{"formula": "FeRh4Si2", "sg": "#166", "xc": "vdW-DF-C09", "net moment [μB per atom]": 0.57}
{"formula": "UIrSi3", "sg": "#107", "case": "(100)-oriented surface, slab thickness = 6.2 Å", "xc": "PBEsol", "surface energy [J/m²]": 1.67}
{"formula": "TiMo2", "sg": "#139", "xc": "PBEsol", "energy of formation [eV per atom]": -0.17}
{"formula": "NbV2W3Mo6", "sg": "#65", "xc": "PBEsol", "remark": "without LO-TO splitting", "top optical phonon [cm⁻¹]": 269}
{"formula": "Ir", "sg": "#139", "case": "As at a substitutional site, 1 of 36 replaced", "xc": "r2SCAN", "substitution energy [eV]": 1.46}
{"formula": "InSe3", "sg": "#1", "case": "Bi incorporated on the Se sublattice (site 6 of 6), 8.33% Bi doping", "xc": "r2SCAN+rVV10", "calculated gap between filled and empty levels [eV]": 0.000}
{"formula": "ScMnGe", "sg": "#129", "xc": "PBEsol", "volume [Å³ per atom]": 16.1}
{"formula": "chalcopyrite CuAlS2", "sg": "I-42d", "case": "Fe substituting for Cu, 1 in 8", "xc": "HSE06", "remark": "doubtful: it includes the strain energy of another functional's geometry", "substitution energy [eV]": 0.44}
{"formula": "VPdNi4", "sg": "#216", "xc": "r2SCAN", "lattice constant a [Å]": 6.526}
{"formula": "AgZn7Ga4", "sg": "P-3m1", "case": "neutral Ag-on-Zn antisite (site 2 of 4), 48-atom cell, from the pure elements", "xc": "PBEsol", "defect formation energy [eV]": -0.06}
{"formula": "Hf2VS4Se2", "sg": "#12", "case": "2D sheet, 1-layer-thick film", "xc": "rVV10", "cleavage energy [J/m²]": 0.41}
{"formula": "Ti4P3", "sg": "#220", "case": "neutral P antisite on the Ti site, 28-atom host supercell", "xc": "rVV10", "density of states within about 0.4 eV of the Fermi level [states/eV per atom]": 0.654}
{"formula": "Li12Ta3BiO16", "sg": "#160", "xc": "HSE06", "mean electron mass [electron masses]": 1.77}
{"formula": "La2Mo2O7", "sg": "#141", "case": "N incorporated on the O sublattice (next to 4 La), 1 of 28 replaced", "xc": "HSE06", "remark": "doubtful: the cells may differ in a second way, such as a distortion that only some of them made, so their differences needn't come from the stated change", "density of states within about 0.4 eV of the Fermi level [states/eV per atom]": 0.109, "largest spin moment on one atom [μB]": 1.378}
{"formula": "BaCuAs", "sg": "P63/mmc", "case": "neutral Ba vacancy, 24-atom cell", "xc": "SG4", "remark": "doubtful", "density of states within about 0.4 eV of the Fermi level [states/eV per atom]": 0.368}
{"formula": "RuCoAl", "sg": "F-43m", "case": "neutral Al-on-Co antisite, 24-atom cell", "xc": "PBEsol+DMFT", "largest lasting moment of a d shell in the paramagnet [μB]": 1.317, "largest instantaneous moment of a d shell [μB]": 1.818}